r²SCAN gives Co$_{3}$AgSn$_{3}$ (Cm) a DOS within ~0.2 eV of E$_{F}$ of 0.674 states/eV per atom, a spin polarisation near the Fermi level of -44.28 % and a maximum site-projected spin moment of 1.478 μ_B.
HSE predicts that Ru$_{3}$Ga$_{2}$B$_{2}$ (Cmmm) has a minimum optical phonon frequency ω$_{min}$ at the Γ point (imaginary modes negative) of 43.17 cm⁻¹.
r²SCAN gives BaAgBiS3 (P21/m) a volume per atom of 26 Å³/atom.
HSE12s predicts that ReAu$_{3}$Cu (C2/c) (-2% (100) biaxial strain) has a calculated E$_{g}$ of 0.0 eV.
GGA-PBEsol predicts that alpha-lithium iodate (+1% uniaxial strain parallel to [0001]) has a CBM effective mass of 0.75 mₑ.
HSE gives CsTlLi$_{2}$Br$_{4}$ (I-42m) a heat of formation of -1.5 eV/atom.
GGA-PBEsol gives Ge$_{7}$Si$_{6}$C (R3m) (pressure: 4 GPa) a volume per atom of 19 Å³/atom.
PET-OMat-S (machine-learned potential) gives Sn$_{2}$HgBi$_{2}$ (I4/mmm) a heat of formation of 0.1 eV/atom.
GGA-PBEsol predicts that TlGaCl$_{6}$ (C2) has a CBM effective mass of 0.87 mₑ.
r2SCAN+D3(BJ) predicts that C$_{6}$H$_{6}$S$_{6}$ (P2$_{1}$/c) (+1.6% uniaxial strain parallel to [010]) has a CBM effective mass of 1.56 mₑ.
GGA-PBEsol predicts that ScSe (P63/mmc) has a theoretical density of 5.185 g cm⁻³, a mean nearest-neighbour distance of 2.711 angstrom, an a-axis lattice constant of 3.726 angstrom, a unit-cell edge length c of 6.602 angstrom and a mean bond length between the Se site and its 6 nearest neighbours of 2.711 angstrom.
GGA-PBEsol gives Mn$_{2}$Co$_{4}$GeSb (P4/mmm) a DOS within ~0.2 eV of E$_{F}$ of 0.321 states/eV per atom and a maximum site-projected spin moment of 3.319 μ_B.
GGA-PBEsol gives ScPd$_{6}$Sb (P4/mmm) ((100)-plane biaxial strain: +2.4%, cell clamped out of plane) a calculated E$_{g}$ of 0.0 eV.
r²SCAN gives CaLa$_{2}$Zn$_{6}$ (P6/mmm) (-0.75% uniaxial strain parallel to [0001]) a DOS within ~0.2 eV of E$_{F}$ of 0.668 states/eV per atom, a ΔE vs. the undeformed cell of 0.244 meV/atom and a uniaxial stress (tension positive) of -0.310 GPa.
HSE gives YBiO$_{4}$ (I4$_{1}$/amd) (using the YVO$_{4}$ cell parameters) a calculated E$_{g}$ of 2.7 eV.
rVV10 gives C$_{8}$H$_{14}$O$_{4}$ (P1) (remark: doubtful) a hole eff. mass (directional harmonic avg.) of 4.894 mₑ.